Calculated properties

chalcopyrite magnesium silicon phosphide, P-site Ge, site fraction 1/20
functional: r2SCAN+D3(BJ)-ATM
net spin moment of the cell: 1 μB
largest spin moment on one atom: 0.251 μB

Na2FrSbS4 (I-42m, #121), Sb-site Si, site fraction 1/4
functional: r2SCAN+rVV10
net spin moment of the cell: 1 μB
largest spin moment on one atom: 0.152 μB

θ-MnN (I4/mmm), Ni substituting for Mn, 1 in 16
functional: BEEF-vdW
remark: doubtful
net spin moment of the cell: 4.199 μB

orthorhombic ZnSiN2 (Pna21), Co substituting for Zn, 1 in 8
functional: r²SCAN
net spin moment of the cell: 3 μB
largest spin moment on one atom: 2.442 μB

ScVO4 (P2/c), neutral V-on-Sc antisite, 48-atom cell
functional: mBEEF
net spin moment of the cell: 2 μB
largest spin moment on one atom: 1.783 μB

Ta2VO6 (P-31m), neutral O vacancy, 27-atom cell
functional: BLYP
net spin moment of the cell: 9 μB
largest spin moment on one atom: 2.666 μB

Rb3RhF6 (P-1), Ti substituting for Rh, 1 in 4
functional: r²SCAN
net spin moment of the cell: 1 μB
largest spin moment on one atom: 0.748 μB

NiBaSe2O8 (R-3, #148), O-site P (3-fold site), site fraction 1/32
functional: GGA-PBEsol
remark: doubtful: the cell isn't fully relaxed
net spin moment of the cell: 7 μB
largest spin moment on one atom: 1.567 μB

GaInSSe (C2/m, #12), S-site As, site fraction 1/6
functional: r2SCAN+rVV10
remark: doubtful
net spin moment of the cell: 0.333 μB
largest spin moment on one atom: 0.114 μB

AgC4NH3I (P-1), neutral I vacancy, 60-atom cell
functional: r2SCAN+rVV10
net spin moment of the cell: 1 μB
largest spin moment on one atom: 0.056 μB

gunningite (H2ZnSO5), neutral Zn vacancy, 36-atom host supercell
functional: r2SCAN+rVV10
net spin moment of the cell: 2 μB
largest spin moment on one atom: 0.266 μB

TlMnSbI6 (P312), neutral I vacancy, 27-atom cell
functional: r2SCAN+rVV10
remark: doubtful: the moment doesn't fit the electron count, so bands are partly filled on this k-mesh
net spin moment of the cell: 15 μB
largest spin moment on one atom: 4.631 μB

beta-K2SO4-type barium orthosilicate, Si-site Sb, site fraction 1/4
functional: DFT-LDA
net spin moment of the cell: 1 μB
largest spin moment on one atom: 0.159 μB

Sn2ZrHfS8 (P2/m, #10), neutral Cu at an interstitial site, 24-atom host supercell
functional: HSE06+D3(BJ)
remark: doubtful
net spin moment of the cell: 0.000 μB
largest spin moment on one atom: 0.000 μB

alpha-vanadium pentoxide (Pmmn, #59), vanadium-site Al, site fraction 1/8
functional: r²SCAN
net spin moment of the cell: 2 μB
largest spin moment on one atom: 1.422 μB

AuNaSe2 (P21/c, #14), neutral Au vacancy, 32-atom host supercell
functional: r2SCAN+D3(BJ)
net spin moment of the cell: 0.973 μB
largest spin moment on one atom: 0.199 μB